When NiSi (Pnma) is measured, the density is 5.927 g/cm³ (X-ray). According to PBE, MnP-type nickel monosilicide (Pnma) has a ρ of 5.90 g cm⁻³, an E_compound − E_competing phases of -42 meV/atom, a cohesion energy of 5.16 eV per atom and a density of states at the Fermi level of 0.27 per eV per atom.
At the r2SCAN level, Li4CdIrO6 (C2) shows a ρ of 5.92 g cm⁻³, an E_compound − E_competing phases of 60 meV/atom and a cohesion energy of 4.19 eV per atom.
At the PBE level, Ni6CuB3 (P63mc) shows a ρ of 7.96 g cm⁻³, an E_compound − E_competing phases of 54 meV/atom, a cohesion energy of 5.29 eV per atom and a density of states at the Fermi level of 0.51 per eV per atom.
At the r²SCAN+rVV10 level, zinc-blende copper(I) fluoride shows a ρ of 5.10 g cm⁻³, a cohesion energy of 3.43 eV per atom and a density of states at the Fermi level of 0.635 per eV per atom.
At the r²SCAN+U level, Ba2MnScO5 (Pnma) shows a ρ of 5.64 g cm⁻³ and an E_compound − E_competing phases of 13 meV/atom.
Experiment gives CaIn2S4 (Fd-3m) a density of 4.1 g/cm³ (spinel). At the r2SCAN level, spinel calcium indium sulfide shows a ρ of 3.80 g cm⁻³, an E_compound − E_competing phases of 64 meV/atom and a cohesion energy of 3.86 eV per atom.
At the r²SCAN+U level, MnIrF6 (P-1) shows a ρ of 5.70 g cm⁻³ and an E_compound − E_competing phases of -24 meV/atom.
According to r2SCAN, MgNiFe2Te4 (I-42m) has a ρ of 5.29 g cm⁻³, a cohesion energy of 3.30 eV per atom and a density of states at the Fermi level of 0.15 per eV per atom.
At the PBE level, Cs4FeO4 (I-4) shows a ρ of 4.53 g cm⁻³, an E_compound − E_competing phases of 17 meV/atom and a cohesion energy of 3.58 eV per atom.
When CrB (I41/amd) is measured, the density is 6200 kg/m³ (tetragonal). According to PBE, tetragonal chromium monoboride (I4_1/amd) has a ρ of 6.25 g cm⁻³, an E_compound − E_competing phases of -65 meV/atom, a cohesion energy of 5.72 eV per atom and a density of states at the Fermi level of 0.52 per eV per atom.
At the r2SCAN level, LaAgAu (Pnma) shows a ρ of 10.23 g cm⁻³, an E_compound − E_competing phases of 11 meV/atom, a cohesion energy of 4.03 eV per atom and a density of states at the Fermi level of 0.80 per eV per atom.
According to r2SCAN, CrNiP2 (P2_1/m) has a ρ of 5.87 g cm⁻³, a cohesion energy of 4.19 eV per atom and a density of states at the Fermi level of 0.424 per eV per atom.
When TiN (face-centred cubic, Fm-3m) is measured, the density is 5.4 g/cm³ (298 K). When TiN (rock-salt, Fm-3m) is measured, the cohesive energy is 6.7 eV per atom. According to PBE, TiN (P63/mmc) has a ρ of 5.18 g cm⁻³, an E_compound − E_competing phases of 232 meV/atom, a cohesion energy of 6.76 eV per atom and a density of states at the Fermi level of 0.44 per eV per atom.
According to r²SCAN+rVV10, strontium subnitride (R-3m) has a ρ of 3.57 g cm⁻³, an E_compound − E_competing phases of -92 meV/atom, a cohesion energy of 3.62 eV per atom and a density of states at the Fermi level of 0.29 per eV per atom.
According to PBE, BaMgIr2Si (P4/nmm) has a ρ of 9.52 g cm⁻³, a cohesion energy of 5.08 eV per atom and a density of states at the Fermi level of 0.22 per eV per atom.
At the r2SCAN level, YRhIn2 (Cmcm) shows a ρ of 8.08 g cm⁻³, an E_compound − E_competing phases of -22 meV/atom and a density of states at the Fermi level of 0.56 per eV per atom.
According to r2SCAN, VCoB2 (Amm2) has a ρ of 6.42 g cm⁻³, a cohesion energy of 5.93 eV per atom and a density of states at the Fermi level of 0.53 per eV per atom.
According to r²SCAN+rVV10, SnAs4Te4 (P-3m1) has a ρ of 6.42 g cm⁻³, an E_compound − E_competing phases of 65 meV/atom, a cohesion energy of 2.86 eV per atom and a density of states at the Fermi level of 0.07 per eV per atom.
At the r2SCAN level, Cu3TaTe3S (R3m) shows a ρ of 6.51 g cm⁻³, an E_compound − E_competing phases of 2 meV/atom and a cohesion energy of 4.10 eV per atom.
Experiment gives LaOF (CaF2 type, Fm-3m) a density of 6 g/cm³ (X-ray density from lattice constants, X-ray diffraction). At the r2SCAN level, tetragonal LaOF (P4/nmm) shows a ρ of 6.05 g cm⁻³ and a cohesion energy of 6.61 eV per atom.
According to r2SCAN, LaNiAl2 (Cmmm) has a ρ of 5.12 g cm⁻³, an E_compound − E_competing phases of 73 meV/atom, a cohesion energy of 4.48 eV per atom and a density of states at the Fermi level of 0.71 per eV per atom.
Measurements on LiTiO2 (Fm-3m) find a density of 3.8 g/cm³ (powder, cubic, disordered Li and Ti). According to r2SCAN, LiTiO2 (Fd-3m) has a ρ of 4.00 g cm⁻³, an E_compound − E_competing phases of 38 meV/atom, a cohesion energy of 5.82 eV per atom and a density of states at the Fermi level of 0.35 per eV per atom.
At the r2SCAN level, Gd2Tl (P63/mmc) shows a ρ of 9.89 g cm⁻³, an E_compound − E_competing phases of -25 meV/atom, a cohesion energy of 3.77 eV per atom and a density of states at the Fermi level of 0.80 per eV per atom.
At the PBE level, CrTiV3N5 (Amm2) shows a ρ of 6.16 g cm⁻³, an E_compound − E_competing phases of 53 meV/atom, a cohesion energy of 6.28 eV per atom and a density of states at the Fermi level of 0.24 per eV per atom.